Q: What does HSE06+D3 give for PF₃ (trifluorophosphine) (Ama2, #40)?
A: The density is 1.999 g/cm³, the mean distance to the nearest neighbour is 1.576 Å, the lattice constant a is 8.022 Å, the lattice constant b is 8.093 Å, the lattice constant c is 4.502 Å and the mean distance from the P site to its 3 nearest neighbours is 1.576 Å.

Q: What does DFT (r2SCAN) give for NbVB8 (C2/m) (at 12 GPa)?
A: The lowest optical phonon at the zone centre (negative if imaginary) is 242.6 cm⁻¹.

Task: estimate the DFT (LDA) result for ZrHf₂S₃Se₃ (P3m1, #156) (remark: doubtful: it includes the strain energy of another functional's geometry).
Answer: formation energy -1.5 eV per atom

Q: What does DFT (LDA) give for ordered Ga₀.₆₂₅Al₀.₃₇₅Sb (P3m1, #156)?
A: The formation energy is -0.2 eV per atom.